(11-20) In₂GaNSb₂ surface (P3m1), 6.2 Å film / MACE-MPA-0 (machine-learned potential) / surface energy γ 0.3 J/m²
ThPt2B2C (I4/mmm), (100) surface, 5.7 Å film / PET-MAD-S 1.6 (machine-learned potential) / surface energy γ 2.1 J/m²
Ga4NAs2Sb (I-42m), (100) surface, 13.8 Å film / GGA-PBEsol / surface energy γ 1.0 J/m²
(11-20) InAlSbAs surface (P3m1), 17.3 Å film / HSE / surface energy γ 0.5 J/m²
(11-20) Sc₂Pd₃Sn₂ surface (R3m), 4.5 Å film / GGA-PBEsol / surface energy γ 1.3 J/m²
(010) NiCuAl surface (Cmcm), 17.6 Å film / N12 (remark: doubtful: it includes the strain energy of another functional's geometry) / surface energy γ 2.1 J/m²
(11-20) GdAl₂Si₂ surface (P-3m1), 6.3 Å film / r²SCAN (remark: doubtful: it includes the strain energy of another functional's geometry) / surface energy γ 1.1 J/m²
Ta4W2Mo3 (P-3m1), (10-10) surface, 7.8 Å film / EAM (force field) / surface energy γ 2.6 J/m²